Calculated properties

amorphous InGaZnO4, O atom (bonded to 1 In and 2 Ga; 3.05 Å from the defect) at an O vacancy holding two H (charge 0; as two H on metals; the missing O was bonded to 2 In and 1 Zn; nearest metals In at 2.0 Å, In at 2.4 Å, Zn at 3.2 Å, Ga at 3.3 Å and Ga at 3.6 Å) | r²SCAN (remark: not checked against measurements; a learned potential made the glass; with the core hole its sign may differ) | initial-state O 1s core-level binding energy shift relative to the O average in the defect-free film: 0.07 eV | initial-state oxygen 1s core-electron binding energy minus that of the same atom without the defect: -0.06 eV
diamond cubic Si [Fd-3m], Sb on Si's site next to Zn on Si's site, charge 0, spin 1/2, about Cs symmetry, nucleus: Si with 4 Si at 2.35 to 2.36 Å, 3.79 Å from the atom with the most spin, mean of 2 alike, the higher in isotropic coupling's size of 2 such | HSE (remark: probably depends on the cell's size; the isotropic part lacks core polarization) | A_iso(²⁹Si): -6.25 MHz | ²⁹Si anisotropic HFCC A_aniso (A∥ = A_iso + 2A_aniso): -2.88 MHz
a free-standing (011) film of 8 cation layers cut from polar orthorhombic (Pca21) HfO2, polar axis c, with 1 H2O taken up on each face per 37 Å² cell | r2SCAN+rVV10 (remark: not checked against measurements) | cation Bader charge averaged over cation layer 1 (layer 1 at the positive polar face): 2.61 e | cation Bader charge averaged over cation layer 2 (layer 1 at the positive polar face): 2.66 e | cation Bader charge averaged over cation layer 3 (layer 1 at the positive polar face): 2.65 e | cation Bader charge averaged over cation layer 4 (layer 1 at the positive polar face): 2.66 e | cation Bader charge averaged over cation layer 5 (layer 1 at the positive polar face): 2.66 e | cation Bader charge averaged over cation layer 6 (layer 1 at the positive polar face): 2.66 e
silanol-terminated SiO2 (α-cristobalite, (101) face) with 4.9 single ≡Si–OH sites per nm², N atom (in C4H15HfN2O3Si; bonded to 2 C, Si and Hf) of the adsorbed product of the step Hf-O-H* + SiH(NMe2)3 → Hf-O-SiH(NMe2)2* + HNMe2 (earlier: HfCl4 binds at O-H and loses Cl as HCl, then H2O replaces the grafted group's Cl with OH, releasing HCl (three times)), coverage 0.61 × 10¹⁴ cm⁻² | r2SCAN ΔSCF on r2SCAN+rVV10 geometries (remark: its lab check passed, but had no case like this; the product may have lower forms) | E_B(N 1s) (adsorbate-free surface E_vac = 0, calibrated to one experimental line): 404.84 eV
nitrogen substituting for oxygen in amorphous indium gallium zinc oxide (In:Ga:Zn = 2:1:3), site-averaged value | HSE06 (relaxed in HSE06) (remark: a learned potential made the glass; not checked against measurements, and a related check on crystals missed) | effective U of the defect: -0.06 eV
the reaction SiHCH2CHCH2* → SiCH2CHCH2* + H* on Si-terminated IrSi(011) (axes b < a < c) | RPBE//rev-vdW-DF2 (remark: not checked against measurements) | reaction energy E_rxn, non-interacting separate adsorbates: -0.34 eV
polar orthorhombic (Pca21) HfO2 with Lu on 6.25% of the cation sites and Nb on 6.25% of the cation sites, stress-free, one quasi-random Hf28Lu2Nb2O64 cell | HSE | mean static dielectric constant at fixed strain: 21.9 | static relative permittivity ε_r along the long axis a at constant strain: 19.2 | low-frequency dielectric constant along [010], clamped cell: 24.0 | static relative permittivity ε_r along the polar c-axis at constant strain: 22.6
rutile TiO2 with 1 Ti replaced by Al and 1 O by F in a supercell of 8 formula units, (110) film at a biaxial strain of +2%, lowest-energy atomic arrangement found, space group P1, ideal rutile basis with a ≤ b | PBEsol on r2SCAN+rVV10 geometries (remark: not checked against measurements) | ⟨Z*_aa⟩ of O: -2.76 e | mean Born charge of oxygen in the b direction: -2.77 e | mean oxygen Born dynamical charge along c: -3.24 e | ⟨Z*_aa⟩ of F: -1.59 e | mean Born charge of fluorine in the b direction: -1.59 e | mean fluorine Born dynamical charge along c: -1.68 e